scalar-relativistic PBE0 gives an isolated neutral Ne–Cr atom pair (lowest electronic state found, classical scattering, repulsive part of the potential, vs. center-of-mass energy) (remark: not checked against measurements) a momentum-transfer cross section at 100 eV of 2.58 Å², a momentum-transfer cross section at 300 eV of 1.37 Å², a momentum-transfer cross section at 1000 eV of 0.654 Å² and a momentum-transfer cross section at 3000 eV of 0.290 Å².
scalar-relativistic CCSD(T) gives an isolated neutral V–Cs atom pair (lowest electronic state found, classical scattering, repulsive part of the potential, vs. center-of-mass energy) (remark: not checked against measurements; less sure, as one determinant describes the pair poorly) a momentum-transfer cross section at 100 eV of 4.79 Å², a momentum-transfer cross section at 300 eV of 2.92 Å², a momentum-transfer cross section at 1000 eV of 1.50 Å² and a momentum-transfer cross section at 3000 eV of 0.777 Å².